- film of Y3Ge5(011) on InGaN2(100) [wurtzite (11-20)]: r2SCAN+rVV10 d_min (film–substrate) 1.92 Å, interface dipole potential 0.41 eV
- film of BiNbO4(010) on Bi2Al4O9(010): r2SCAN+rVV10 work of separation W_sep 0.64 J m⁻², d_min (film–substrate) 2.17 Å, interface dipole potential -0.40 eV
- Al(001) on Si2N2O(110) (sinoite structure): r2SCAN+rVV10 (remark: this method failed its lab check) work of separation W_sep 1.58 J m⁻², work of adhesion (lesser of the work of separation and twice the metal surface energy) 1.58 J m⁻², Young–Dupré contact angle 71 °
- graphite/single-layer PtS2: r2SCAN+rVV10 with HSE06 band edges (remark: this method failed a lab check: a barrier's change between two contacts, against spectra) n-type SBH 0.456 eV, p-type SBH 2.194 eV
- film of SrCaGe(001) on BAs(110): r2SCAN+rVV10 with HSE06 band edges valence-band edge of SrCaGe above that of BAs 0.29 eV, conduction-band edge of SrCaGe above that of BAs -0.61 eV
- Nb3Ge/c-BN(110) stack: r2SCAN with HSE06 band edges (remark: this method failed its lab check) n-type SBH 2.82 eV, p-type SBH 2.97 eV
- vertical phosphorene/CdPSe3 heterostructure of monolayers: r2SCAN+rVV10 with HSE06 band edges (remark: this method failed a lab check: barrier for holes) valence-band edge of CdPSe3 above that of phosphorene -0.828 eV
- VPd2/InP(110) stack: r2SCAN interfacial energy per unit area (γ_int) 0.09 J m⁻²
- film of AlB2(10-11) on MnAs(10-11): r2SCAN+rVV10 work of separation W_sep 1.82 J m⁻², d_min (film–substrate) 2.05 Å, contact potential Vc 0.92 eV
- I4/mcm Zr2Si(101) on P63/mmc Ti2GaC(0001): r2SCAN+rVV10 work of separation W_sep 3.56 J m⁻², d_min (film–substrate) 2.59 Å, contact potential Vc -1.52 eV
- F-43m BeTe(110) on P-4m2 Ga2AsP(100) [zincblende (110)], fit 3: r2SCAN+rVV10 (remark: this method missed its lab check) valence-band edge of BeTe above that of Ga2AsP -0.04 eV, conduction-band edge of BeTe above that of Ga2AsP 0.60 eV
- vertical BiITe/WSeS heterostructure of monolayers: r2SCAN+rVV10 binding energy Eb 14.08 meV Å⁻², interlayer spacing 3.504 Å, interface dipole energy -0.042 eV
- amorphous Al2O3 covered by crystalline Mo3HfC4: r2SCAN (remark: a learned potential made the glass) work function Φ of the detached electrode 3.770 eV, unrelaxed work of adhesion 1.271 J m⁻²
- ZrSi2 on Si(001), with segregated Te: r2SCAN interfacial energy per unit area (γ_int) 1.01 J m⁻²
- film of δ-NbN(100) on hexagonal Si3N4(10-10): r2SCAN+rVV10 (remark: this method failed a lab check: work of separation) work of separation W_sep 2.16 J m⁻²
- IrO2(110)/SrO(100) contact: r2SCAN+rVV10 with HSE06 band edges (remark: this method failed a lab check: a barrier's change between two metals on one substrate) n-type SBH 3.32 eV, p-type SBH 1.45 eV